Computed values

pair of bare Ru(0001) and, as its reference, amorphous SiO₂ with 4.1 OH/nm², initial uptake of tricarbonyl(trimethylenemethane)ruthenium after the inhibitor aniline (100 Pa; a layer with a one-molecule gap in each cell wherever it stays), gas-phase precursor at a pressure of 10 Pa by transition-state theory on rev-vdW-DF2//r2SCAN+rVV10 (no better than guessing on published processes) (remark: this method missed its lab check on sticking probabilities; first steps on ideal surfaces, not a film's selectivity; one patch of a glass that a learned potential made; the limits are for a further step that takes 1 s or no time; the reference surface relaxed to a lower form; the slab has a lower form; this approach missed its lab check on selectivity; uptake on Ru(0001) may be too high) => log10 uptake-rate ratio, Ru(0001) over SiO₂, at 250 °C (lower bound) 7.9, log10 uptake-rate ratio, Ru(0001) over SiO₂, at 350 °C (lower bound) 7.5, upper limit of the log10 uptake-rate ratio Ru(0001)/SiO₂ at 250 °C 10.3, upper limit of the log10 uptake-rate ratio Ru(0001)/SiO₂ at 350 °C 11.6